First-principles data

Task: estimate the transition-state theory on RPBE with r2SCAN+rVV10's prefactor result for a single Si adatom on Cu(111) (remark: the same calculation in r2SCAN+rVV10 missed its lab check on barriers; only a scale, as the barrier is under 3 kT).
Answer: jump rate per path along the easiest diffusion direction at 25 °C 4.2e+11 s⁻¹, jump rate per path along the easiest diffusion direction at 100 °C 6.4e+11 s⁻¹, jump rate per path along the easiest diffusion direction at 250 °C 1.1e+12 s⁻¹ and jump rate per path along the easiest diffusion direction at 400 °C 1.4e+12 s⁻¹

Task: estimate the transition-state theory on r2SCAN+rVV10 with RPBE's prefactor result for a single Mo adatom on two layers of pseudomorphic Cu on Co(0001) (remark: not checked against measurements; the added element's arrangement is assumed; only a scale, as the barrier is under 3 kT).
Answer: jump rate per path along the easiest diffusion direction at 25 °C 9.2e+11 s⁻¹, jump rate per path along the easiest diffusion direction at 100 °C 9.9e+11 s⁻¹, jump rate per path along the easiest diffusion direction at 250 °C 1.1e+12 s⁻¹ and jump rate per path along the easiest diffusion direction at 400 °C 1.1e+12 s⁻¹

Task: estimate the transition-state theory on RPBE with PBEsol's prefactor result for a single Mo adatom on Ru(0001) with In in a quarter of its top layer (remark: not checked against measurements; the added element's arrangement is assumed).
Answer: jump rate per path along the easiest diffusion direction at 25 °C 2e-21 s⁻¹, jump rate per path along the easiest diffusion direction at 100 °C 9.7e-15 s⁻¹, jump rate per path along the easiest diffusion direction at 250 °C 4e-07 s⁻¹ and jump rate per path along the easiest diffusion direction at 400 °C 0.0068 s⁻¹

Q: What does transition-state theory on r2SCAN+rVV10 give for Zn_1 on Mo(110) (remark: this method missed its lab check on barriers)?
A: The jump rate per path along the easiest diffusion direction at 25 °C is 5.7e+07 s⁻¹, the jump rate per path along the easiest diffusion direction at 100 °C is 4.6e+08 s⁻¹, the jump rate per path along the easiest diffusion direction at 250 °C is 5e+09 s⁻¹ and the jump rate per path along the easiest diffusion direction at 400 °C is 1.9e+10 s⁻¹.

Task: estimate the transition-state theory on RPBE with r2SCAN+rVV10's prefactor result for a single Mo adatom on Cu-substituted W(110) (Cu in 1/4 of the top layer) (remark: not checked against measurements; the added element's arrangement is assumed).
Answer: jump rate per path along the easiest diffusion direction at 25 °C 4.5e-07 s⁻¹, jump rate per path along the easiest diffusion direction at 100 °C 0.0026 s⁻¹, jump rate per path along the easiest diffusion direction at 250 °C 49 s⁻¹ and jump rate per path along the easiest diffusion direction at 400 °C 12000 s⁻¹

Task: estimate the transition-state theory on RPBE with r2SCAN+rVV10's prefactor result for an isolated Cu adatom on Ir(111) covered with 0.25 ML of O (remark: not checked against measurements; the added element's arrangement is assumed).
Answer: jump rate per path along the easiest diffusion direction at 25 °C 2.5e+06 s⁻¹, jump rate per path along the easiest diffusion direction at 100 °C 4e+07 s⁻¹, jump rate per path along the easiest diffusion direction at 250 °C 9.4e+08 s⁻¹ and jump rate per path along the easiest diffusion direction at 400 °C 5.4e+09 s⁻¹